## Hf$_2$Zr$_2$N$_3$ [C2/m]
DFT (r2SCAN) results
shear modulus: 117 GPa
Young's modulus: 299 GPa

## CuCdVO$_4$ [Cmcm]
r2SCAN+rVV10 results
density: 5.61 g/cm³
energy above competing phases: 25 meV/atom
cohesive energy: 4.93 eV/atom

## NaZnGe [P21/c]
DFT (r2SCAN) results
density: 4.36 g/cm³
energy above competing phases: 22 meV/atom
cohesive energy: 2.29 eV/atom
states at Fermi level: 0.12 per eV per atom

## Ti$_5$Si$_4$ (101) [Pnma]
DFT (r2SCAN) results
work function: 4.11 eV

## Ti2WPd [P4/mmm]
DFT (r2SCAN) results
elongation of the equilibrium shape: 1
flatness of the equilibrium shape: 1.23
mean surface energy of the equilibrium shape: 2.34 J/m²
formation energy of a 5 nm particle: -0.065 eV per atom
sphericity of the equilibrium shape: 0.96

## Y11MoF36 [P1]
hybrid DFT (HSE06) results
computed band gap: 3.98 eV

## Sr$_2$InGe$_3$ (01$\bar{1}$2) [P3m1]
DFT (r2SCAN) results
remark: perhaps lowered by a distortion
surface energy: 0.51 J/m2

## Ca$_8$Ta$_{11}$PO$_{38}$ [P2]
r2SCANh results
computed band gap with spin-orbit coupling: 4.09 eV
density: 6.34 g/cm³
energy above competing phases: 162 meV/atom